DFT results

Calculations on the (0001) surface plane of ThNF (R-3m) with r²SCAN yield a valence band maximum below the vacuum level of 4.2 eV. With r²SCAN+rVV10, we obtain for the (001) surface plane of Na4OBr2 (I4/mmm) a valence band maximum below the vacuum level of 4.3 eV. With r²SCAN, we obtain for the (0001) surface plane of Sc18Mo2PoO36 (P-3) a valence band maximum below the vacuum level of 6.9 eV. Calculations on the (01-12) surface plane of triple perovskite Ba3NiNb2O9 with r²SCAN yield a valence band maximum below the vacuum level of 5.2 eV. With r²SCAN+rVV10, we obtain for the (102) surface plane of ordered ZnTe0.5S0.5 (I-42d) a valence band maximum below the vacuum level of 5.8 eV. Calculations on the (111) surface plane of Gd3ScO6 (Ia-3) with r²SCAN yield a valence band maximum below the vacuum level of 5.5 eV. With r²SCAN+rVV10, we obtain for the (100) surface plane of ordered LiTe0.5S1.5 (P2_1/c) a valence band maximum below the vacuum level of 5.6 eV. Calculations on the (101) surface plane of Sr3Ga2P4 (C2/c) with r²SCAN yield a valence band maximum below the vacuum level of 3.9 eV. With r²SCAN, we obtain for the (01-12) surface of Mg3IrO6 (R-3) a valence band maximum below the vacuum level of 5.5 eV. Calculations on the (0001) surface of NaIrSe2 (R-3m) with r²SCAN+rVV10 yield a valence band maximum below the vacuum level of 2.2 eV. Calculations on the (10-11) surface plane of BaZn2V2O8 (P-3) with r²SCAN+U yield a valence band maximum below the vacuum level of 6.8 eV. Calculations on the (10-11) surface plane of Sc2(SeO3)3 (P6_3/m) with r²SCAN yield a valence band maximum below the vacuum level of 7.1 eV. Calculations on the (001) surface plane of kusachiite (Bi2CuO4) with r²SCAN+U yield a valence band maximum below the vacuum level of 5.3 eV. Calculations on the (102) surface plane of SmCuS2 (P2_1/c) with r²SCAN (remark: 4f levels left out) yield a valence band maximum below the vacuum level of 4.7 eV. Calculations on the (11-20) surface plane of PrInO3 (P6_3cm) with r²SCAN (remark: 4f levels left out) yield a valence band maximum below the vacuum level of 5.7 eV. Calculations on the (0001) surface plane of BiInTe2 (R-3m) with r²SCAN+rVV10 yield a valence band maximum below the vacuum level of 4.3 eV.